Simulation summary

bare NiSi(010), in the setting Pnma, whose b is the shortest axis, surface Ni atom (bonded to 4 Si, and to P of the adsorbate; 0.2 Å above the adsorbate-free surface's top heavy atom) beside intact adsorbed PH3, coverage 0.89 per nm²; r²SCAN on r²SCAN+rVV10 geometries (remark: the thin slab distorts; the surface is metastable, as it has a lower form; at best metastable, as a reacted form is lower); Bader charge of Ni (ground state) -0.42 e; Bader charge of Ni (with the core hole, counting its charge) -0.06 e